crystal, method, result
"IrH(PF3)4 + CH3 → Ir(PF3)4 + CH4 (abstraction, gas phase)", ωB97X-D3(BJ), "q_Ir (Hirshfeld, product 1) -0.24 e; newly formed C–H bond distance in product 2 1.10 Å; Mayer bond index for the C-H bond formed in the second product 1.00; Hirshfeld atomic charge of C in the second reaction product -0.17 e"
gas-phase abstraction Ir(EtCp)(CO)2 + O → Ir(cyclo[C(CHCH3)CHCHCHCH])(CO)2 + OH, ωB97X-D3(BJ), "q_Ir (Hirshfeld, product 1) 0.05 e; newly formed O–H bond distance in product 2 0.98 Å; Mayer bond index for the O-H bond formed in the second product 0.99; Hirshfeld atomic charge of O in the second reaction product -0.17 e"